First-principles data

We ran SG4 on Zr<sub>5</sub>C<sub>4</sub>N (Immm, No. 71) and found that its density of electronic states g(E) within roughly 0.2 eV on either side of the Fermi level is 0.176 states/eV per atom.
When a (100) film of Ta<sub>5</sub>Ga<sub>3</sub> (approximately 10 Å thick, with In on the outermost Ga sites) is calculated with HSE06, the calculated band gap E<sub>g</sub> is 0.0 eV.
When the Zr<sub>2</sub>TiAu (110) surface (P4/mmm, No. 123) (t<sub>film</sub> = 8.8 Å) is calculated with EAM (force field), the E<sub>surf</sub> is 1.3 J m-2.
When the La<sub>2</sub>NiS (001) surface (Cmcm, No. 63) (t<sub>film</sub> = 6.2 Å) is calculated with PBEsol, the mean nearest-neighbor separation is 2.678 angstrom, the separation of the film's two opposite outermost atomic planes is 4.224 angstrom and the smallest interatomic separation is 2.345 angstrom.
When a (110) film of HfPdCu (approximately 7 Å thick, with Co on the outermost Cu sites) is calculated with LDA, the net magnetic moment μ is 0.2 Bohr magnetons per atom.
We ran r2SCAN on the Tc<sub>2</sub>P<sub>3</sub> (100) surface (C2/m, No. 12) (t<sub>film</sub> = 15.3 Å) and found that its density of electronic states g(E) within roughly 0.2 eV on either side of the Fermi level is 0.398 states/eV per atom.
We ran r²SCAN+SOC on the Pt<sub>2</sub>Au<sub>2</sub>Cu<sub>3</sub> (001) surface (P-1, No. 2) (t<sub>film</sub> = 12.3 Å) (remark: doubtful: it includes the strain energy of another functional's geometry) and found that its E<sub>surf</sub> is 1.6 J m-2.
We ran r2SCAN on InGa7P2As6 (Cmm2) and found that its calculated largest energy gap near the Fermi level is 1.036 eV and its calculated highest occupied to lowest unoccupied eigenvalue gap is 1.036 eV.